When ordered ZnSe0.5Te0.5 (space group Cm) is calculated with BLYP, the calculated maximum bandgap in the neighbourhood of the Fermi energy is 1.021 eV and the calculated highest occupied to lowest unoccupied eigenvalue gap is 1.021 eV. Experiment gives ZnSe0.5Te0.5 (alloy, F-43m) a band gap of 2.3 eV.